NaAg2InCl6 (R3), -1.5% biaxial strain parallel to (0001) | r2SCAN | ε(0) 8
KLiCdO2 (C2/m) | PBEsol | ε(0) 9
CdZnTe2 (Pmc21) | PBEsol (remark: doubtful) | ε(0) 11
Sr2ZnO2Br2 (C2/m), +1% biaxial strain parallel to (100) | r2SCAN | ε(0) 11
ordered Rb2S0.5Se0.5 (P4/mmm), +1% (001) biaxial strain, out-of-plane dimension fixed | PBEsol | ε(0) 6
AgCuSc2Se4 (I-42m), +1.5% strain applied along the [001] axis | r2SCAN | ε(0) 10
YAgSe2 (P-421m) | r²SCAN+D3(BJ)-ATM | ε(0) 17
Rb3NbSe3Te (R3m) | r2SCAN | ε(0) 8
ordered Mg0.5Zn0.5Se (R3m) | PBEsol | ε(0) 9
Cs2PdPt2Se4 (Fmmm) | r2SCAN (remark: doubtful) | ε(0) 9
ordered LiScS0.5Te1.5 (C2), keeping the Li2In2STe3 lattice | PBEsol | ε(0) 9
KSrRhH6 (F-43m), +2% biaxial strain parallel to (110) | PBEsol | ε(0) 9
Cs2SiP2 (Ibam), keeping the Cs2GeP2 lattice | PBEsol | ε(0) 11
2H-ScCuO2 (P63/mmc), -1% strain applied along the [0001] axis | r2SCAN | ε(0) 12
Ba2SeH2 (I4/mmm) | AM05 | ε(0) 14
cesium nitrate (Pmmn), -1% biaxial strain parallel to (100) | SOGGA | ε(0) 6 [lab value: unstrained CsNO3 (phase not stated): static permittivity 8.3 (single crystal, along c, 298 K, at 500 kHz)]